Calculated properties

- Si, substitutional N next to substitutional Au, charge 0, spin 1, about C3v symmetry, nucleus: Si with 4 Si at 2.35 to 2.36 Å, 7.7 Å from the atom with the most spin, mean of 6 alike: r2SCAN on HSE06 geometries (remark: the ground state is unsure) spin density integrated over the atom's Voronoi cell 0.017 electrons
- 4H-SiC [P63mc], F on C's site next to P on Si's site, 4H polytype, charge +1, spin 1/2, on the hexagonal site of Si and the quasi-cubic site of C, about C1 symmetry, nucleus: C with 4 Si at 1.88 to 1.89 Å, 1.88 Å from the atom with the most spin: r2SCAN on HSE06 geometries spin density integrated over the atom's Voronoi cell 0.034 electrons
- baddeleyite-type HfO₂, substitutional Nb impurity at the Hf site, charge -1, spin 1, about C1 symmetry, nucleus: Hf with 7 O at 2.06 to 2.25 Å, 3.38 Å from the atom with the most spin: DD-PBE0 on HSE06 geometries spin density integrated over the atom's Voronoi cell 0.013 electrons